{"compound": "h-boron nitride", "system": "+0.75% shear strain between [11-20] and [1-100]", "method": "rev-vdW-DF2", "mean electron effective mass [electron masses]": 0.52}
{"compound": "ZnMg2O3", "space_group": "P-3m1, No. 164", "system": "-1.6% uniaxial strain along [0001]", "method": "r2SCAN+D4", "mean electron effective mass [electron masses]": 0.34}
{"compound": "Al3InO6", "space_group": "R3, No. 146", "method": "LDA", "mean electron effective mass [electron masses]": 0.36}
{"compound": "Sn3ZrS8", "space_group": "R-3m, No. 166", "system": "-3% uniaxial strain along [0001], other dimensions held", "method": "GGA-PBE", "mean electron effective mass [electron masses]": 0.45}
{"compound": "Sn2SSe", "space_group": "Pmn21, No. 31", "system": "+1.5% biaxial strain in the (010) plane", "method": "LDA", "mean electron effective mass [electron masses]": 0.19}
{"compound": "W3MoS6Se2", "space_group": "Cm, No. 8", "system": "+1.6% uniaxial strain along [001]", "method": "PBE+D3(BJ)", "remark": "doubtful", "mean electron effective mass [electron masses]": 0.55}
{"compound": "AlGaBN3", "space_group": "P3m1, No. 156", "method": "mBJ", "remark": "doubtful", "mean electron effective mass [electron masses]": 0.45}
{"compound": "Mo3WTe8", "space_group": "Imm2, No. 44", "system": "-0.5% uniaxial strain along [100]", "method": "rev-vdW-DF2", "remark": "doubtful", "mean electron effective mass [electron masses]": 0.47}
{"compound": "β-silicon(IV) bromide", "system": "+0.5% biaxial strain in the (100) plane", "method": "rev-vdW-DF2", "mean electron effective mass [electron masses]": 0.61}
{"compound": "rock-salt sodium bromide", "method": "GGA-PBE", "mean electron effective mass [electron masses]": 0.33}
{"compound": "WSnLi2O6", "space_group": "P4/m, No. 83", "system": "at 5 GPa", "method": "GGA-PBEsol", "mean electron effective mass [electron masses]": 0.43}
{"compound": "ZnCd3Se4", "space_group": "P3m1, No. 156", "method": "PBE+D3(BJ)", "mean electron effective mass [electron masses]": 0.07}